At the PBE0-D3(BJ) level, the gas-phase reaction SiMe3Br → SiMe2Br + Me shows a bond dissociation enthalpy, ΔH_298 of 371.6 kJ mol⁻¹ and an entropy change of the reaction at 298 K and 1 bar of 173 J/(mol K).
According to CCSD(T)//PBE0-D3(BJ), the gas-phase reaction ReCp(vtms)(CO)2 → ReCp(CO)2 + SiMe3(vinyl) (vtms: vinyltrimethylsilane) (remark: not checked against measurements) has a bond dissociation enthalpy, ΔH_298 of 226.0 kJ mol⁻¹.
According to CCSD(T)//PBE0-D3(BJ), the gas-phase reaction AsH2(NEtMe) → AsH2 + NEtMe (remark: not checked against measurements) has a bond dissociation enthalpy, ΔH_298 of 224.7 kJ mol⁻¹.
According to r²SCAN-D4//PBE0-D3(BJ), the gas-phase reaction W(CO)5(SMe2) → W(CO)5 + Me2S (remark: this method missed its lab check) has a bond dissociation enthalpy, ΔH_298 of 154.8 kJ mol⁻¹.
According to ωB97M(2)//PBE0-D3(BJ), the gas-phase reaction MoH4 → MoH3 + H (remark: not checked against measurements) has a bond dissociation enthalpy, ΔH_298 of 241.4 kJ mol⁻¹.
At the CCSD(T)//PBE0-D3(BJ) level, the gas-phase reaction Y(NHtBu)3 → Y(NHtBu)2 + NHtBu (remark: not checked against measurements) shows a bond dissociation enthalpy, ΔH_298 of 388.0 kJ mol⁻¹.
According to ωB97M-V//PBE0-D3(BJ), the gas-phase reaction Fe(CO)4(NH3) → Fe(CO)4 + NH3 (remark: this method missed its lab check; unsure, as CCSD(T) disagrees; a ground state's spin is unsure) has a bond dissociation enthalpy, ΔH_298 of 88.7 kJ mol⁻¹, a Gibbs free energy of reaction at 298 K and 1 bar of 37 kJ mol⁻¹, a Gibbs free energy of reaction at 500 K and 1 bar of 2 kJ mol⁻¹ and a Gibbs free energy of reaction at 700 K and 1 bar of -32 kJ mol⁻¹.
At the CCSD(T)//PBE0-D3(BJ) level, the gas-phase reaction SiH3(StBu) → SiH3 + StBu (remark: not checked against measurements) shows a bond dissociation enthalpy, ΔH_298 of 349.2 kJ mol⁻¹.
At the ωB97M-V//PBE0-D3(BJ) level, the gas-phase reaction Zr(NMe2)3(NEt2) → Zr(NMe2)3 + NEt2 (remark: not checked against measurements) shows a bond dissociation enthalpy, ΔH_298 of 369.6 kJ mol⁻¹, a Gibbs free energy of reaction at 298 K and 1 bar of 313 kJ mol⁻¹, a Gibbs free energy of reaction at 500 K and 1 bar of 273 kJ mol⁻¹ and a Gibbs free energy of reaction at 700 K and 1 bar of 234 kJ mol⁻¹.
At the ωB97M-V//PBE0-D3(BJ) level, the gas-phase reaction RuBr → Ru + Br (remark: not checked against measurements; spin-orbit coupling is treated only roughly) shows a bond dissociation enthalpy, ΔH_298 of 314.4 kJ mol⁻¹, a Gibbs free energy of reaction at 298 K and 1 bar of 285 kJ mol⁻¹, a Gibbs free energy of reaction at 500 K and 1 bar of 265 kJ mol⁻¹ and a Gibbs free energy of reaction at 700 K and 1 bar of 244 kJ mol⁻¹.
At the PBE0-D3(BJ) level, the gas-phase reaction TaCl4(SH) → TaCl4 + SH (remark: not checked against measurements) shows a bond dissociation enthalpy, ΔH_298 of 278.0 kJ mol⁻¹ and an entropy change of the reaction at 298 K and 1 bar of 158 J/(mol K).
According to r²SCAN-D4//PBE0-D3(BJ), the gas-phase reaction BMe2(CF3) → BMe2 + CF3 (remark: not checked against measurements) has a bond dissociation enthalpy, ΔH_298 of 407.5 kJ mol⁻¹.